Computed values

r2SCAN+U run on CaLaFeSnO6 (space group Pc) finished: density = 6.01 g cm⁻³, decomposition energy (negative if stable) = 30 meV atom⁻¹
r2SCAN meta-GGA run on CuGaO2 (space group Pna21) finished: density = 5.76 g cm⁻³, decomposition energy (negative if stable) = 174 meV atom⁻¹, crystal binding energy relative to isolated atoms = 4.44 eV per atom [experiment: CuGaO2 (R-3m): density 6.034 g/cm³ (X-ray)]
r2SCAN+rVV10 run on InAsTe (space group No. 62) finished: density = 5.78 g cm⁻³, decomposition energy (negative if stable) = 70 meV atom⁻¹, crystal binding energy relative to isolated atoms = 2.97 eV per atom [experiment: InAsTe (cubic): density 6.1 g/cm³ (calculated from lattice parameter, X-ray diffraction)]
r2SCAN meta-GGA run on IrSi (space group No. 198) finished: density = 13.81 g cm⁻³, decomposition energy (negative if stable) = 131 meV atom⁻¹, crystal binding energy relative to isolated atoms = 6.50 eV per atom, electronic DOS g(E_F) = 0.07 per eV per atom [experiment: IrSi (MnP type, Pnma): density 13.067 g/cm³ (X-ray density)]
r2SCAN meta-GGA run on V40C17 (space group No. 2), non-spin-polarized finished: density = 6.23 g cm⁻³, crystal binding energy relative to isolated atoms = 6.01 eV per atom, electronic DOS g(E_F) = 0.453 per eV per atom
DFT (PBEsol) run on La2Ni (space group No. 62) finished: density = 7.37 g cm⁻³, decomposition energy (negative if stable) = 21 meV atom⁻¹, electronic DOS g(E_F) = 0.99 per eV per atom
r2SCAN meta-GGA run on CaSc2Ti2Rh5 (space group No. 123) finished: density = 7.42 g cm⁻³, decomposition energy (negative if stable) = 6 meV atom⁻¹, crystal binding energy relative to isolated atoms = 5.54 eV per atom, electronic DOS g(E_F) = 0.46 per eV per atom
r2SCAN+D4 run on Ta2PtSe6 (space group No. 162) finished: density = 8.17 g cm⁻³, decomposition energy (negative if stable) = 151 meV atom⁻¹, electronic DOS g(E_F) = 0.37 per eV per atom
r2SCAN meta-GGA run on NaCaAsO4 (space group Cmcm) finished: density = 3.51 g cm⁻³, decomposition energy (negative if stable) = 23 meV atom⁻¹, crystal binding energy relative to isolated atoms = 4.76 eV per atom
r2SCAN meta-GGA run on Ta4In (space group C2/m) finished: density = 14.92 g cm⁻³, decomposition energy (negative if stable) = 53 meV atom⁻¹, crystal binding energy relative to isolated atoms = 6.80 eV per atom, electronic DOS g(E_F) = 0.88 per eV per atom
r2SCAN meta-GGA run on La2O2Te (space group No. 139) finished: density = 6.47 g cm⁻³, decomposition energy (negative if stable) = -219 meV atom⁻¹, crystal binding energy relative to isolated atoms = 6.46 eV per atom
r2SCAN meta-GGA run on HfW2N (space group No. 129) finished: density = 16.74 g cm⁻³, decomposition energy (negative if stable) = 70 meV atom⁻¹, crystal binding energy relative to isolated atoms = 7.66 eV per atom, electronic DOS g(E_F) = 0.46 per eV per atom